Within r2SCAN, against HSE06's band edges, an interstitial hydrogen atom in orthorhombic calcium metastannate is found to have a defect's acceptor level, above the valence-band top of 4.19 eV.
Within a hydrogen-like model (on r2SCAN's band mass), Be on Al's site in Al3SiCN3 in P3m1 (remark: a hydrogen-like estimate) is found to have a defect's acceptor level, above the valence-band top of 0.17 eV and a defect's deepest level, from the nearer band edge of 0.17 eV.